First-principles data

HSE06 hybrid DFT run on Cd2ZnTeO6 (R3) finished: computed least direct gap = 2.67 eV, density = 6.91 g/cm³, energy above competing phases = 27 meV/atom